Calculations on the reaction O-H* + MoCl5 → O-MoCl4* + HCl at a full inhibitor layer of pinacolborane (bound by HBpin + H* → BC6H12O2* + H2; 2.8 per nm²), less one molecule per cell, on OH-terminated amorphous SiO₂ (4.1 OH nm⁻²) (A = 1.45 nm², P = 10 Pa) with transition-state theory on r²SCAN+rVV10 (remark: not checked against measurements; one patch of a glass that a learned potential made; the slab has a lower form; with estimated vibrations) yield a base-10 logarithm of the product desorption rate constant in s⁻¹ at 400 °C of 12.0 and a lg of the reactive collision probability at the surface at 400 °C of -6.8. With transition-state theory on r²SCAN+rVV10, we obtain for the reaction [C4H10O3Si]H* + Ru(EtCp)2 → [C4H10O3Si]Ru(EtCp)* + EtCpH (Ru(EtCp)2 = bis(ethylcyclopentadienyl)ruthenium) at a full inhibitor layer of butyltrihydroxysilane (bound by Si(nBu)(OH)3 + NH2* → SiC4H11O3* + NH3; 3.4 per nm²) on a-Si₃N₄ surface bearing 4.3 NH₂ groups and 4.3 NH groups per nm² (A = 1.16 nm², P = 10 Pa) (remark: not checked against measurements; its edge-sharing tetrahedra may be unusually reactive; one patch of a glass that a learned potential made; the slab has a lower form; with estimated vibrations) a base-10 logarithm of the product desorption rate constant in s⁻¹ at 250 °C of 7.7 and a lg of the reactive collision probability at the surface at 250 °C of -25.9. With transition-state theory on r²SCAN+rVV10, we obtain for the reaction C4H9S* + H2O → BuSH + OH* at a full inhibitor layer of butanethiol (bound by BuSH + OH* → C4H9S* + H2O; 3.0 per nm²) on monoclinic ZrO₂(1̄11), hydroxylated (4.5 bridging OH per nm²) (A = 1.33 nm², P = 10 Pa) (remark: this method missed its lab check on layers' densities and losses) a base-10 logarithm of the product desorption rate constant in s⁻¹ at 250 °C of 8.9 and a lg of the reactive collision probability at the surface at 250 °C of -2.8. Calculations on the reaction C6H6N* + H2 → aniline + H* at a full inhibitor layer of aniline (bound by aniline + OH* → C6H6N* + H2O; 4.2 per nm²) on OH-terminated amorphous HfO₂ (6.7 OH nm⁻²) (A = 1.19 nm², P = 10 Pa) with transition-state theory on optB88-vdW//r²SCAN+rVV10 (remark: r2SCAN+rVV10 missed its lab check on layers' densities and losses; one patch of a glass that a learned potential made) yield a base-10 logarithm of the product desorption rate constant in s⁻¹ at 250 °C of 12.0.